Calculated properties

C20H8N2S4 (space group P21), at 6 GPa; rVV10; CBM effective mass: 5.41 m_0
Cd2SSe (space group P3m1), +1.12% shear strain between [11-20] and [1-100]; DFT-PBEsol; CBM effective mass: 0.08 m_0
barium titanium oxide BaTiO₃ (space group Amm2), +1.5% shear strain between [010] and [100]; vdW-DF-C09; CBM effective mass: 0.66 m_0; vs observed: unstrained BaTiO3 (phase not stated): electron mass 10 m_e (smallest effective mass, slightly oxygen-deficient)
ordered Sn₀.₂₅Si₀.₇₅O₂ (space group Immm), -1.5% uniaxial strain along [100]; DFT (r2SCAN); CBM effective mass: 0.37 m_0
lutetium indium sulfide LuInS₃ (space group Cmc2₁); rev-vdW-DF2; CBM effective mass: 0.32 m_0
potassium scandium bismuth oxide KScBi₂O₆ (space group R3); DFT (r2SCAN); CBM effective mass: 0.37 m_0
Sr2CuGaO3S (space group P4/nmm), +5.4% shear strain between [001] and [110]; DFT-PBEsol; CBM effective mass: 0.26 m_0
PdSiS (space group Pca2₁); DFT-PBEsol; CBM effective mass: 0.19 m_0
strontium tin selenide SrSnSe₂ (space group P4/mmm); DFT (r2SCAN) (remark: doubtful: the gap is so narrow that the bands may be inverted); CBM effective mass: 0.08 m_0
Na2SeS (space group P63mc), +1.6% biaxial strain in the (10-10) plane, other dimensions held; DFT-PBEsol; CBM effective mass: 0.33 m_0
C₁₈H₁₂Br₄ (space group P1̄); r2SCAN+rVV10; CBM effective mass: 0.59 m_0
CdSiF₆ (space group R3̄); DFT (r2SCAN); CBM effective mass: 0.60 m_0
H3PSe4 (space group Cm); TASK (remark: doubtful); CBM effective mass: 1.76 m_0
Ba2ZnF6 (space group I4/mmm), -3% biaxial strain in the (110) plane; DFT-PBEsol; CBM effective mass: 0.56 m_0
VS₂H (space group R3m), +2% uniaxial strain along [1-100]; DFT (LDA) (remark: doubtful); CBM effective mass: 0.99 m_0
Sc₃O₄At (space group P4/mmm); DFT (r2SCAN); CBM effective mass: 0.71 m_0